compound & space group & case & method & remark & result & expt. \\
\hline
Heusler DyPd2In (110) & - & 4.7 Å film & DFT-PBEsol & doubtful & density of electronic states g(E) within roughly 0.2 eV on either side of the Fermi level 2.061 states/eV per atom & - \\
Cd8SeTe7 & P3m1 & P substituting for Te (site 1 of 7), 1 in 21 & vdW-DF3-opt2 & - & ΔE_sub 1.41 eV & - \\
pyrochlore Sm2Ru2O7 & - & - & DFT-r2SCAN & doubtful & density of electronic states g(E) within roughly 0.4 eV on either side of the Fermi level 0.623 states/eV per atom; near-EF spin polarization 97.09 %; maximum site-projected spin moment 4.908 μ_B & - \\
manganese iron aluminum boride MnFeAlB2 & No. 12 & - & DFT-r2SCAN & - & ΔHf -0.32 eV per atom & - \\
yttrium silver selenide Y2AgSe & No. 63 & (110) facet, 7.8 Å film & HSEsol & - & electron work function 2.94 eV & - \\
HfTi2C2N (110) & No. 107 & 4.4 Å film & r²SCAN+SOC & - & electron work function 3.02 eV & - \\
Cs2Tl3Br5 & C2/m & - & DFT-HSE06 & - & ΔHf -1.36 eV per atom & - \\
magnesium tantalum boride MgTa3B8 & No. 191 & neutral vacant tantalum site (site 2 of 2), 48-atom cell & HSE12s+SOC & - & density of electronic states g(E) within roughly 0.4 eV on either side of the Fermi level 0.208 states/eV per atom & - \\
NiAu3 & P4/mmm & neutral C interstitial, 32-atom cell, Au-rich & DFT-r2SCAN & - & E_form 1.22 eV & - \\
Ti2RuFe2IrZn2 & P-4m2 & - & MACE-MPA-0 (machine-learned potential) & - & average volume per atom 13.7 A^3/atom & - \\
Sc2S2Se (100) & No. 71 & 7.4 Å film & DFT-HSE06 & - & calculated band gap 2.12 eV & - \\
intermetallic ScZrPtPd (110) & No. 216 & 9.3 Å film & DFT-HSE06 & - & calculated band gap 0.00 eV & - \\
intermetallic FePd7 & No. 225 & neutral vacant iron site, 32-atom cell, Fe-rich & DFT-HSE06 & doubtful: it includes the strain energy of another functional's geometry & E_form 1.86 eV & - \\
TaGe & P213 & (001) surface, 5.1 Å film & r²SCAN+SOC & doubtful: it includes the strain energy of another functional's geometry & specific surface energy 1.93 J m-2 & - \\
YScAsTe & No. 160 & - & SevenNet-0 (machine-learned potential) & - & average volume per atom 25.3 A^3/atom & - \\
YScInAl & F-43m & (110) surface, 7.5 Å film & rev-vdW-DF2 & doubtful: it includes the strain energy of another functional's geometry & specific surface energy 1.20 J m-2 & - \\
ScAgZn2 & F-43m & neutral Zn vacancy (next to 4 Sc and 4 Zn), 32-atom cell, from the pure elements & DFT-r2SCAN & - & E_form 0.85 eV & - \\
cesium lithium copper bromide CsLiCu2Br4 & No. 23 & (001) facet, 13.5 Å film & DFT-HSE06 & - & CBM depth below vacuum 2.50 eV & - \\
Sr2CeO4 & Pbam & Na substituting for Sr, 1 in 8 & EV93 & - & total spin moment per cell 1 μ_B; maximum site-projected spin moment 0.082 μ_B & - \\
HgZnC4N4S4 & No. 1 & arsenic at the sulfur position, 1 in 8 & r²SCAN+D3(BJ)-ATM & doubtful: it relaxed to a cell whose proportions differ from the given one's by over 8% & ΔE_sub 1.61 eV & - \\
GaAl3P3As & No. 38 & neutral gallium-on-aluminum antisite defect (next to 1 As and 3 P), 32-atom cell, from the pure elements & PET-MAD-S 1.6 (machine-learned potential) & - & E_form 0.41 eV & - \\
Ag2HgSiS4 & No. 31 & indium at the mercury position, 1 in 4 & r²SCAN+rVV10+SOC & doubtful: it includes the strain energy of another functional's geometry & ΔE_sub -0.03 eV & - \\
europium indium oxide EuIn2O4 & No. 12 & - & DFT-PBEsol & - & volumetric mass density 6.898 g/cm³; mean nearest-neighbor separation 2.143 Å; mean Eu–neighbor distance (6 nearest neighbors) 2.409 Å & - \\
intermetallic Cu12InGaSn2 & No. 187 & - & MACE-MPA-0 (machine-learned potential) & - & stiffness matrix element C44 38.88 GPa; maximum phonon frequency at Γ (simulation cell) 209.1 cm^-1; alloy formation enthalpy from the P-6m2 parent compounds Cu6InSn and Cu6GaSn 2.048 meV atom⁻¹; isotropic Poisson ratio (VRH) 0.347; longitudinal sound velocity vl (polycrystalline) 4.318 km/s; aggregate shear-wave velocity VS 2.092 km/s & - \\
NaIrS2 & P-3m1 & (11-20) surface, 7.3 Å film & HISS & - & CBM depth below vacuum 3.67 eV & - \\
cobalt nitride Co8N & No. 225 & - & DFT-r2SCAN & - & net magnetization 1.47 μ_B/atom & - \\
strontium copper oxide Sr2Cu3O5 & No. 65 & rubidium at the strontium position, 1 in 8 & DFT-r2SCAN & - & unit-cell parameter a 3.899 Å; unit-cell parameter b 19.28 Å; lattice parameter c 3.554 Å; average distance from the impurity site to the 8 nearest atoms 2.800 Å; relative variation of the volume per atom 1.603 % & - \\
intermetallic TaNb2W5 & No. 139 & neutral vacant tungsten site (next to 4 Nb, 2 Ta and 2 W), 32-atom cell & r²SCAN+SOC & - & density of electronic states g(E) within roughly 0.4 eV on either side of the Fermi level 0.605 states/eV per atom & - \\
Na2PtS2 & Immm & (010) surface, 9.9 Å film & HSEsol & doubtful: it includes the strain energy of another functional's geometry & specific surface energy 0.56 J m-2 & - \\
rhodium germanide RhGe4 & No. 152 & (10-10) facet, 3.6 Å film & DFT-HSE06 & - & calculated band gap 0.00 eV & bulk RhGe4 (hexagonal, P3121): band gap = 0 eV (a metal, no gap) \\
intermetallic Co2AgCu & No. 166 & - & EAM (force field) & without LO-TO splitting & ω_max(Γ) 268 cm^-1 & - \\
tantalum niobium sulfide TaNbS5 & No. 5 & - & DFT-PBEsol & doubtful: the gap is so narrow that the bands may be inverted & electron effective mass 0.78 m_0 & - \\